First-principles data

Compound & Symmetry & Case & Functional & Remark & Result \\
\hline
bare, unpassivated ($\bar{1}$11) surface of the monoclinic polymorph of HfO$_2$ & - & surface Hf atom (bonded to 6 O, and to N of the adsorbate; 0.8 Å below the adsorbate-free surface's top heavy atom) beside the adsorbed product of the step SiH2(NEt2)2 → SiH2(NEt2)* + NEt2*, coverage 0.76 per nm² & r2SCAN ΔSCF on r2SCAN+rVV10 geometries & its lab check passed, but had no case like this; its calibration, in a metal, may not carry over; the product may have lower forms; less sure for a transition metal in a compound & Hf 4f7/2 binding energy (referenced to the vacuum level of the adsorbate-free surface, calibrated to one measured line) 21.21 eV \\
gallium nitride (GaN) & - & $\mathrm{F_{N}}$–$\mathrm{Fe_{Ga}}$ pair, in its lowest form at each charge & r²SCAN & not checked against measurements & lowest diagonal component of the elastic dipole tensor in its principal axes, for charge state +2 and a Fermi level at the valence band edge (positive if it swells the crystal) 4.2 eV; second-largest principal value of the elastic dipole tensor P$_{ij}$ at q = +2 with the Fermi level at the valence band edge (positive sign for expansion) 11.2 eV; maximum principal elastic dipole, charge +2, E$_F$ − E$_{VBM}$ = 0 (positive for expansion) 11.7 eV \\
amorphous GaZnO_x (Ga/Zn = 1/5) & - & O atom (neighbours Zn at 1.92 Å (which has 4 O), Zn at 1.94 Å (4 O), Zn at 1.99 Å (4 O), Zn at 2.03 Å (4 O)), defect-free, quenched sample 6, 1 eV broadening, energy scale calibrated to ZnO's measured peak & r2SCAN with half a core hole & not checked against measurements; a learned potential made the glass & oxygen K-edge photoabsorption cross section at peak 1 of 3 0.96 Mb; O K-edge XANES peak height (absolute cross section, 2nd of 3 peaks) 1.35 Mb; σ$_{abs}$ at the 3rd of 3 O K-edge peaks 0.55 Mb \\
ditungsten nitride (W$_2$N) & I4$_1$/amd & interstitial Re diffusion & r²SCAN & - & Bader charge on Re at the saddle point -0.05 e; local magnetic moment on Re in the transition state 0 μB; transition-state relaxation volume 26.8 Å³; d$_{min}$(Re-N) at the TS 2.14 Å; d$_{min}$(Re-W) at the TS 2.30 Å \\
amorphous oxide with a metal composition of In:Ga:Zn = 2:1:2 & - & O atom (bonded to 1 In, 1 Ga and 1 Zn; to 1 In and 2 Zn without the defect; 3.28 Å from the defect) at an O vacancy (charge 0; the missing O was bonded to 2 In and 1 Ga; nearest metals In at 1.5 Å, In at 2.0 Å, Ga at 2.1 Å, Ga at 3.2 Å and Zn at 3.4 Å) & HSE06 on r2SCAN geometries & such values missed their lab check; a learned potential made the glass & ¹⁷O quadrupolar coupling constant C_Q 3.74 MHz \\
slab model of the tetragonal Hf$_{0.5}$Zr$_{0.5}$O$_2$ (112) surface (P42/nmc, free-standing, 8 cation layers) & - & indexed on a 3.6 × 3.6 × 5.2 Å cell, Hf and Zr in alternate planes, with 1 HCl taken up on each face per 37 Å² cell & r2SCAN on r2SCAN+rVV10 geometries & not checked against measurements; it may have no barrier to the lower form; sensitive to the arrangement of H; only metastable & absolute value of the vacuum-level discontinuity across the film 0.14 eV \\
a single Ag adatom at a close-packed step of Nb(110) & - & - & r2SCAN+rVV10 & this method missed its lab check on barriers; the program warned about an electronic state; the slab's magnetism may be an artefact & hop barrier on the terrace at the top of the step 0.266 eV; diffusion barrier for hopping along the lower step edge 0.269 eV; activation energy for hopping down over the step edge, starting at the upper edge 0.534 eV; Schwoebel barrier for hopping over the step edge (descent saddle less terrace saddle) 0.445 eV; activation energy for step descent via the exchange mechanism, starting at the upper edge 0.971 eV; Ehrlich–Schwoebel barrier for exchange (step-descent saddle energy minus terrace saddle energy) 0.882 eV \\
amorphous MgSiO3 & - & one Kr atom & r2SCAN on r2SCAN+rVV10 geometries & not checked against measurements; a learned potential made the glass; in some cells counted from a lower form of the glass & incorporation energy at the lowest-energy site (relative to the isolated gas species, negative if bound, median of 5 supercells) 0.98 eV \\
wurtzite ZnO & P63mc & interstitial Pd, in the lowest form on its migration path & r²SCAN & a rival form or path lies close; not checked against measurements & lowest eigenvalue of the elastic dipole tensor in charge state 0 (positive for lattice expansion) 14.3 eV; intermediate principal elastic dipole component, charge 0 (sign convention: positive = expansive) 17.8 eV; elastic dipole tensor, max. principal value (q = 0, > 0 for expansion) 20.1 eV \\
Ruddlesden-Popper Sr5Ti4O13 with 1 La for Sr and 1 Sc for Ti in 2 formula units & - & lowest arrangement found, stress-free, space group P1, the ideal Ruddlesden-Popper cell's axes a ≤ b, single domain at 0 K and fixed strain & r2SCAN+rVV10 with PBEsol's Born charges and ε∞ & this method missed its lab check; a very soft mode makes the permittivity uncertain along one axis; functionals disagree over twofold along one direction; the cell is polar, so this may be a frozen ferroelectric's response & average total (electronic + ionic) dielectric constant 222; static dielectric tensor component ε$_{aa}$ 471; static dielectric constant along b 160; ε$_c$(0) 36.3 \\
O vacancy with 2 N in place of 2 O beside it near the interface of Al2SiO5 on GaN(0001) & - & 0.8 Å into the amorphous Al2SiO5 from interface 1, the Ga face, (0001), of GaN against Al2SiO5 & HSE06 & one site in one model; a lower structure may be missing; involves a charge at which two N have bonded as N2 or its anion; the defect moves or rebonds away from this site; includes a wider rearrangement of the stack; an unsure charge correction; not checked against measurements & passivation reaction energy (exothermic negative), exchanging atoms with N$_2$ and O$_2$ gas molecules, Fermi level at mid-gap of GaN 7.57 eV \\
Ge(110), with one H on each top Ge atom & - & etch step (*Ge)(*GeH)2Ge• + BCl3(g) → (*Ge)(*GeH)2GeCl + BCl2(g) (the dangling bond taking Cl from BCl3), 1.36 nm² cell & transition-state theory on RPBE//r2SCAN+rVV10 & r2SCAN+rVV10 missed its lab check on barriers; semilocal DFT tends to lower or remove radicals' barriers & log₁₀ of the barrier-crossing rate (s⁻¹ per free site) from the gas phase at 25 °C and 1 Torr -26.8; log₁₀ of the barrier-crossing rate (s⁻¹ per free site) from the gas phase at 250 °C and 1 Torr -14.3; log₁₀ of the barrier-crossing rate (s⁻¹ per free site) from the gas phase at 600 °C and 1 Torr -7.4 \\
bare RuAl(110) & - & ordered monolayer of the carboxylic acid C12H24O2 (R-COOH → RCOO* + ½ H2, R = undecyl) & BEEF-vdW on rev-vdW-DF2 geometries & not checked against measurements; r2SCAN+rVV10's magnetism here may be an artefact; a small difference, which magnifies errors & energy change per molecule added on taking the packing density from 3.19 to 3.99 per nm² (negative if energy is released) -2.3 eV; energy change per molecule added on taking the packing density from 3.99 to 5.32 per nm² (negative if energy is released) -1.3 eV \\
the aqueous oxidation of the Si-Ge bond of Si(GeH3)3-GeH3 (a cluster model of SiGe) by peracetic acid with HF & - & 3 further explicit waters, etchant at 1 mol/L, its parts already together, one-step oxidation & ωB97M-V/SMD//B3LYP-D4 & this method missed its lab check; ωB97M-V's barriers for Ge and SiGe are far above those from measured etch rates & activation free energy at 25 °C (largest rise from the reactants or any earlier minimum) 125.6 kJ mol⁻¹; log10 k (Eyring, per bond, k in s⁻¹, 25 °C, 1 M preassociated etchant) -9.2 \\
amorphous GaZnO_x (Ga/Zn = 2/1) & - & Zn atom (bonded to 4 O; 2.65 Å from the defect) at interstitial H (charge -1; as H on metal; nearest metals Ga at 1.7 Å, Ga at 1.8 Å, Zn at 2.7 Å, Zn at 3.0 Å and Ga at 3.1 Å) & HSE06 on r2SCAN geometries & such values missed their lab check; a learned potential made the glass; usually not the lowest form at this charge & ⁶⁷Zn quadrupolar coupling constant C_Q 23.6 MHz \\
0.5 ML O(3-fold hollow)/W(110)-(2×1) & - & C atom (in C2H5; bonded to 3 H and C) of the adsorbed product of the step ZnEt2 → ZnEt* + Et*, coverage 0.88 per nm² & PBEsol ΔSCF on r2SCAN+rVV10 geometries & its lab check passed, but had no case like this; the product may have lower forms & C 1s core-level binding energy relative to E$_F$ (calibrated against one experimental peak) 284.16 eV \\
breaking of the Si-N bond by H$_2$F$_3$⁻(aq) in SiN_x modeled as the cluster Si(NH$_2$)(OH)$_2$-NHSiH$_3$ & - & 3 further explicit waters, etchant at 1 mol/L, associative path & ωB97M-V/C-PCM//B3LYP-D4 & this method missed its lab check; the change with temperature is unreliable; probably overstates the barrier, as another protonated group would leave first; ωB97M-V's Si-N barriers are far below those from measured etch rates & log10(k$_{Eyring}$/s⁻¹) per bond at 80 °C with 1 mol/L etchant 6.4 \\
corundum-type gallium oxide & - & $\mathrm{Ag_{i}}$ & r²SCAN & the spin is unsure; a lower state may be missing; the guest may have taken a host atom's site & unpaired-spin count for q = +5 0.0 \\
initially bare α-Al2O3(1-102), after replacing 8.2 O per nm² by S & - & 1.22 nm² cell & r2SCAN+rVV10 & a rebuilt layer, which a real surface needn't reach & mean net atomic charge (Bader) of added S with 2 Al neighbours -1.52 e; mean bonded S-Al interatomic distance, added S attached to 2 Al 2.193 Å \\
amorphous GaZnO_x (Ga/Zn = 5/1) & - & Ga atom (with a share of the trapped electrons; neighbours O at 1.89, 1.89 and 1.91 Å; nearest metal Ga at 2.41 Å; 1.41 Å from the defect) at an O vacancy (charge 0; the missing O was bonded to 3 Ga and 1 Zn; nearest metals Ga at 1.4 Å, Ga at 1.8 Å, Zn at 2.6 Å, Ga at 2.8 Å and Ga at 3.5 Å) & LAK on r2SCAN geometries & such values missed their lab check; a learned potential made the glass; includes a lasting rearrangement of the glass & ⁷¹Ga C_Q 24.2 MHz; electric field gradient asymmetry parameter 0.33 \\
HF$_2$⁻-induced Si-O bond cleavage of the Si(C$_6$H$_5$)(OH)$_2$-OSiH$_3$ cluster (low-k film or silane monolayer model) in aqueous solution & - & 3 further explicit waters, etchant at 1 mol/L, associative path & B3LYP-D4/C-PCM & this method missed its lab check & Gibbs free energy at 25 °C of the upper point relative to the lower point (points taken from the ωB97M-V barrier) 57.0 kJ mol⁻¹ \\
the aqueous cleavage of the Si-O bond of Si(CH3)2(OH)-OH (a cluster model of a low-k organosilicate) by water & - & 3 further explicit waters, in pure water, associative path & ωB97M-V/C-PCM//B3LYP-D4 & this method missed its lab check & reactant-complex free energy at 25 °C, referenced to the free reactants 9.6 kJ mol⁻¹; G$_{rel}$ of the 1st TS (Si–O formation with 3-fold H transfer, 25 °C, separated reactants as reference) 139.1 kJ mol⁻¹; Gibbs energy change from the separated reactants to the first intermediate (adduct) at 25 °C 118.0 kJ mol⁻¹; ΔG(separated reactants → adduct Int2) at 25 °C 141.1 kJ mol⁻¹; Gibbs energy ΔG at 25 °C of the third intermediate (an adduct) referenced to infinitely separated reactants 119.2 kJ mol⁻¹; G(TS4) − G(separated reactants), Si-O breaks, 3 H transfers, 25 °C 138.3 kJ mol⁻¹ \\
inward C diffusion at stepped Ru(10$\bar{1}$5) & - & 1.0 C atoms/nm², from its most stable site on the surface to that up to 2.15 Å deep & RPBE on rescaled rev-vdW-DF2 geometries & the same calculation in rev-vdW-DF2 missed its lab check; a lower route may have been missed & overall activation energy (no ZPE) 0.86 eV \\
bare β-Si3N4(0001) & - & C atom (bonded to H, 2 C and Hf) of intact adsorbed HfCp(NMe2)3, coverage 0.67 per nm² & r2SCAN ΔSCF on r2SCAN+rVV10 geometries & not checked against measurements; the surface is metastable, as it has a lower form; partly dissociated, with a bond stretched by over 18%; at best metastable, as a reacted form is lower & initial-state part of the C 1s shift (relative to C bonded to H, 2 C and Hf in gaseous HfCp(NMe2)3) 1.07 eV \\